Simulation summary

[HSE] calcium aluminum antimonide Ca₅Al₂Sb₆ (No. 55): calculated direct band gap = 0.65 eV, calculated fundamental gap including spin–orbit effects = 0.57 eV, density = 4.29 g/cc, formation energy with respect to competing phases = -15 meV/atom; vs experiment: band gap 0.5 eV, optical gap 0.65 eV (Ca5Ga2As6 type, optical absorption), density 4.31 g/cm³ (theoretical density from unit cell)
[HSE] SrBiVO5 (P-1): calculated direct band gap = 4.09 eV